First-principles data

compound; functional; remark; reaction energy of formation from solid iridium, gaseous CH₄ and gaseous H₂ [eV]
Ir(CH2CHCH2)2(CH2CCH2) adsorbed on Ir(111); rev-vdW-DF2; this method missed its lab check; 6.98